Task: estimate the spin-polarised G0W0@r²SCAN result for Cd2Mn3O8 in C2/m.
Answer: energy separation from the CBM up to the lowest empty d state in one-shot GW on r2SCAN 0.00 eV

Task: estimate the spin-polarised G0W0@r²SCAN result for CsNiO2 in I-42d (start: r²SCAN).
Answer: energy separation from the CBM up to the lowest empty d state in one-shot GW on r2SCAN 0.00 eV

Task: estimate the spin-polarised G0W0@r²SCAN result for Sr2CrSbO6 in C2/m.
Answer: energy separation from the CBM up to the lowest empty d state in one-shot GW on r2SCAN 0.00 eV

Task: estimate the spin-polarised G0W0@r²SCAN result for KNiCrF6 in F-43m (start: r²SCAN).
Answer: energy separation from the CBM up to the lowest empty d state in one-shot GW on r2SCAN 0.00 eV

Q: What does spin-polarised G0W0@r²SCAN give for Cu2O3 in R-3c (start: r²SCAN)?
A: The energy separation from the CBM up to the lowest empty d state in one-shot GW on r2SCAN is 0.00 eV.

Q: What does spin-polarised G0W0@r²SCAN give for MnSi2O5 in C2/c (start: r²SCAN)?
A: The energy separation from the CBM up to the lowest empty d state in one-shot GW on r2SCAN is 0.00 eV.

Task: estimate the spin-polarised G0W0@r²SCAN result for BaNi2(AsO4)2 in R-3.
Answer: energy separation from the CBM up to the lowest empty d state in one-shot GW on r2SCAN 0.48 eV

Q: What does spin-polarised G0W0@r²SCAN give for Li2CrVO4 in R-3m?
A: The energy separation from the CBM up to the lowest empty d state in one-shot GW on r2SCAN is 0.00 eV.

Q: What does spin-polarised G0W0@r²SCAN give for CrVO3 in R3c (start: r²SCAN)?
A: The energy separation from the CBM up to the lowest empty d state in one-shot GW on r2SCAN is 0.00 eV.

Task: estimate the spin-polarised G0W0@r²SCAN result for MgVO2 in I4_1/amd (start: r²SCAN).
Answer: energy separation from the CBM up to the lowest empty d state in one-shot GW on r2SCAN 0.71 eV

Task: estimate the spin-polarised G0W0@r²SCAN result for AgCoF3 in R-3c (start: r²SCAN).
Answer: energy separation from the CBM up to the lowest empty d state in one-shot GW on r2SCAN 2.31 eV

Q: What does spin-polarised G0W0@r²SCAN give for Rb2CaFeF6 in Immm (start: r²SCAN)?
A: The energy separation from the CBM up to the lowest empty d state in one-shot GW on r2SCAN is 1.01 eV.

Q: What does spin-polarised G0W0@r²SCAN give for MgMnP2O6 in P312 (start: r²SCAN)?
A: The energy separation from the CBM up to the lowest empty d state in one-shot GW on r2SCAN is 0.00 eV.

Q: What does spin-polarised G0W0@r²SCAN give for Rb2KFeF6 in Fm-3m (start: r²SCAN)?
A: The energy separation from the CBM up to the lowest empty d state in one-shot GW on r2SCAN is 0.00 eV.

Q: What does spin-polarised G0W0@r²SCAN give for 2H-BaMnO3 in P63/mmc (start: r²SCAN)?
A: The energy separation from the CBM up to the lowest empty d state in one-shot GW on r2SCAN is 0.00 eV.

Q: What does spin-polarised G0W0@r²SCAN give for alpha-Sr2CrO4 (start: r²SCAN)?
A: The energy separation from the CBM up to the lowest empty d state in one-shot GW on r2SCAN is 0.00 eV.